Computed values

Calculations on the gas-phase electron–SiHFI₂ collision process yielding the SiHFI⁺ fragment ion, a neutral I atom and 2 free electrons with CCSD(T)//ωB97X-D3(BJ) (remark: not checked against measurements) yield a thermochemical threshold energy at 0 K of 10.81 eV.

With B2GP-PLYP-D3(BJ)//ωB97X-D3(BJ), we obtain for the gas-phase dissociative electron attachment e⁻ + S(OH)(OEt) → S(OH)⁻ + OEt (remark: not checked against measurements; a structure keeps a stray imaginary mode) a thermochemical threshold energy at 0 K of 1.17 eV.

Calculations on the gas-phase dissociative ionization e⁻ + As(vinyl)2 → As(vinyl)⁺ + C2H3 + 2 e⁻ with CCSD(T)//ωB97X-D3(BJ) (remark: not checked against measurements) yield a thermochemical threshold energy at 0 K of 11.34 eV.

With ωB97M-V//ωB97X-D3(BJ), we obtain for the gas-phase dissociative electron attachment e⁻ + SnCl3(NC4H8) → SnCl3 + NC4H8⁻ (ligand: pyrrolidino) (remark: not checked against measurements) a thermochemical threshold energy at 0 K of 1.97 eV.

Calculations on the ionizing collision of an electron with a free CH₃Cl molecule producing CH₂Cl + H⁺ + 2e with CCSD(T)//ωB97X-D3(BJ) yield a thermochemical threshold energy at 0 K of 17.81 eV.

Calculations on the gas-phase dissociative electron attachment e⁻ + ZnH(vinyl) → ZnH⁻ + C2H3 with ωB97M-V//ωB97X-D3(BJ) (remark: not checked against measurements) yield a thermochemical threshold energy at 0 K of 2.64 eV.

Calculations on the gas-phase dissociative ionization e⁻ + BiI3 → BiI2 + I⁺ + 2 e⁻ with r2SCAN-D4//ωB97X-D3(BJ) (remark: not checked against measurements) yield a thermochemical threshold energy at 0 K of 12.31 eV.

Calculations on the gas-phase electron-impact dissociative ionization WCl₂(OH) + e⁻ → OH⁺ + WCl₂ + 2e⁻ with CCSD(T)//ωB97X-D3(BJ) (remark: not checked against measurements; a ground state's spin is unsure) yield a thermochemical threshold energy at 0 K of 17.74 eV.

Calculations on the gas-phase dissociative ionization e⁻ + InCl2(StBu) → InCl(StBu) + Cl⁺ + 2 e⁻ with r2SCAN-D4//ωB97X-D3(BJ) (remark: not checked against measurements) yield a thermochemical threshold energy at 0 K of 16.78 eV.

Calculations on the gas-phase dissociative ionization e⁻ + GeF(OH) → Ge(OH)⁺ + F + 2 e⁻ with ωB97M-V//ωB97X-D3(BJ) (remark: not checked against measurements) yield a thermochemical threshold energy at 0 K of 12.45 eV.

Calculations on the ionizing collision of an electron with a free SbO(OH)₂ molecule producing Sb(OH)₂ + O⁺ + 2e with r2SCAN-D4//ωB97X-D3(BJ) (remark: not checked against measurements) yield a thermochemical threshold energy at 0 K of 17.11 eV.

Calculations on the gas-phase electron–RuH(CO)₄ collision process yielding the Ru(CO)₄⁺ fragment ion, a neutral H atom and 2 free electrons with B2GP-PLYP-D3(BJ)//ωB97X-D3(BJ) (remark: not checked against measurements) yield a thermochemical threshold energy at 0 K of 9.91 eV.

Calculations on the gas-phase dissociative ionization e⁻ + PhNMe2 → Ph + NMe2⁺ + 2 e⁻ (parent molecule: N,N-dimethylaniline) with r2SCAN-D4//ωB97X-D3(BJ) (remark: a ground state's spin is unsure; the ion is taken intact, though it has a lower isomer) yield a thermochemical threshold energy at 0 K of 12.26 eV.

Calculations on the dissociation of an isolated HfHCl molecule into HfH and Cl⁻ upon capture of a free electron with ωB97M-V//ωB97X-D3(BJ) (remark: not checked against measurements; spin-contaminated) yield a thermochemical threshold energy at 0 K of 1.61 eV.

Calculations on the gas-phase DEA channel GeF₂(NH₂)₂ + e⁻ → GeF₂(NH₂)⁻ + NH₂ with B2GP-PLYP-D3(BJ)//ωB97X-D3(BJ) (remark: not checked against measurements) yield a thermochemical threshold energy at 0 K of 1.04 eV.

Calculations on the gas-phase ion-pair formation e⁻ + MoCpF → MoCp⁺ + F⁻ + e⁻ with B2GP-PLYP-D3(BJ)//ωB97X-D3(BJ) (remark: not checked against measurements) yield a thermochemical threshold energy at 0 K of 8.91 eV.

Calculations on the gas-phase dissociative ionization e⁻ + AlH2Me → AlHMe + H⁺ + 2 e⁻ with ωB97M-V//ωB97X-D3(BJ) (remark: not checked against measurements) yield a thermochemical threshold energy at 0 K of 17.12 eV.

With CCSD(T)//ωB97X-D3(BJ), we obtain for the gas-phase dissociative electron attachment e⁻ + AuMe(NH3) → Au(NH3) + CH3⁻ (remark: not checked against measurements) a thermochemical threshold energy at 0 K of 3.33 eV.

Calculations on the gas-phase electron–TiF₄(C₂H₄) collision process yielding the TiF₃(C₂H₄)⁺ fragment ion, a neutral F atom and 2 free electrons with r2SCAN-D4//ωB97X-D3(BJ) (remark: not checked against measurements) yield a thermochemical threshold energy at 0 K of 13.10 eV.

Calculations on the gas-phase dissociative electron attachment e⁻ + CH2FBr → CH2F⁻ + Br with PBE0-D3(BJ)//ωB97X-D3(BJ) (remark: not checked against measurements) yield a thermochemical threshold energy at 0 K of 2.89 eV.

Calculations on the gas-phase ion-pair formation e⁻ + PH2(SiMe3) → PH2⁻ + SiMe3⁺ + e⁻ with r2SCAN-D4//ωB97X-D3(BJ) (remark: not checked against measurements) yield a thermochemical threshold energy at 0 K of 8.18 eV.

With r2SCAN-D4//ωB97X-D3(BJ), we obtain for the gas-phase dissociative electron attachment e⁻ + IF5 → IF4 + F⁻ (remark: not checked against measurements) a thermochemical threshold energy at 0 K of 0.45 eV.

With CCSD(T)//ωB97X-D3(BJ), we obtain for the gas-phase dissociative ionization e⁻ + MoO2Cl(OMe) → MoO2Cl⁺ + OCH3 + 2 e⁻ (remark: not checked against measurements; some of this molecule's thresholds have a large triples correction) a thermochemical threshold energy at 0 K of 13.53 eV.

Calculations on the formation of the Si(CF₃)Cl₂⁺/Cl⁻ ion pair in electron collisions with free Si(CF₃)Cl₃ molecules with r2SCAN-D4//ωB97X-D3(BJ) (remark: not checked against measurements) yield a thermochemical threshold energy at 0 K of 9.35 eV.

With r2SCAN-D4//ωB97X-D3(BJ), we obtain for the gas-phase dissociative ionization e⁻ + Zn(OiPr) → Zn⁺ + OiPr + 2 e⁻ (remark: not checked against measurements) a thermochemical threshold energy at 0 K of 10.78 eV.

With r2SCAN-D4//ωB97X-D3(BJ), we obtain for the gas-phase ion-pair formation e⁻ + C7F8 → C7F7⁺ (SMILES F[C](F)c1c(F)c(F)c(F)c(F)c1F) + F⁻ + e⁻ (parent molecule: octafluorotoluene) (remark: not checked against measurements) a thermochemical threshold energy at 0 K of 9.00 eV.

With CCSD(T)//ωB97X-D3(BJ), we obtain for the gas-phase DEA pathway from MoF₅(NH₂) to the fragment anion NH₂⁻ and its neutral counterpart MoF₅ (remark: not checked against measurements; some of this molecule's thresholds have a large triples correction) a thermochemical threshold energy at 0 K of 1.56 eV.

With PBE0-D3(BJ)//ωB97X-D3(BJ), we obtain for the ionizing collision of an electron with a free GeF₂Cl₂ molecule producing GeF₂Cl + Cl⁺ + 2e (remark: not checked against measurements) a thermochemical threshold energy at 0 K of 16.83 eV.

Calculations on the gas-phase DEA channel InH(OH) + e⁻ → InH⁻ + OH with ωB97M-V//ωB97X-D3(BJ) (remark: not checked against measurements) yield a thermochemical threshold energy at 0 K of 2.15 eV.

Calculations on the gas-phase dissociative electron attachment e⁻ + ZrCl2(OEt) → ZrCl(OEt)⁻ + Cl with B2GP-PLYP-D3(BJ)//ωB97X-D3(BJ) (remark: not checked against measurements) yield a thermochemical threshold energy at 0 K of 4.38 eV.

Calculations on the gas-phase dissociative ionization e⁻ + ReS → Re⁺ + S + 2 e⁻ with B2GP-PLYP-D3(BJ)//ωB97X-D3(BJ) (remark: not checked against measurements; a ground state's spin is unsure) yield a thermochemical threshold energy at 0 K of 11.61 eV.

Calculations on the gas-phase dissociative ionization e⁻ + GeH3Ph → GeH3⁺ + Ph + 2 e⁻ with PBE0-D3(BJ)//ωB97X-D3(BJ) (remark: not checked against measurements) yield a thermochemical threshold energy at 0 K of 11.63 eV.